LiHfRhGe (F-43m) | r²SCAN | incompressibility 153 GPa
Cu-Pd-Sn compound CuPdSn6 (R-3), using the CuAuSn6 cell parameters | r²SCAN | incompressibility 58 GPa
KHCl2 (R-3m), using the KHBr2 cell parameters | BEEF-vdW | incompressibility 4 GPa
tetragonal Rh2MnSb | r²SCAN | incompressibility 183 GPa
gadolinium carbide (GdC2) (C2/c) | PET-OMat-S (machine-learned potential) | incompressibility 88 GPa
Ti-Ni compound TiNi4 (R-3m) | PET-OMat-S (machine-learned potential) | incompressibility 167 GPa
CaYLi2Pb2 (P-3m1) | PET-OMat-S (machine-learned potential) | incompressibility 36 GPa
GeS2 (P42/nmc) | MACE-MPA-0+D3(BJ) (machine-learned potential) | incompressibility 18 GPa; vs measured: GeS2 (amorphous): bulk modulus = 13.5 GPa
RbTmSe2 (R-3m) | SevenNet-l3i5 (machine-learned potential) | incompressibility 35 GPa
MnGe3SSe3 (Cm) | PET-OMat-S (machine-learned potential) (remark: not the ground state) | incompressibility 36 GPa
zirconium carbide (Zr4C) (Pm-3m) | r²SCAN | incompressibility 129 GPa
Sr-Pd-Cd-Al compound SrPd2CdAl (I-4m2) | r²SCAN | incompressibility 75 GPa
lithium ruthenium oxide (Li4RuO4) (I4/m) | r²SCAN | incompressibility 80 GPa
Zr-Ru-Zn compound ZrRuZn5 (P4/mmm) | PET-OMat-S (machine-learned potential) | incompressibility 97 GPa
MgNa2SiS4 (I-42m), using the Na2MgGeS4 cell parameters | GGA-PBEsol | incompressibility 32 GPa
HfSiSe (P4/nmm) | r²SCAN (remark: doubtful: it relaxed to a cell whose proportions differ from the given one's by over 8%) | incompressibility 52 GPa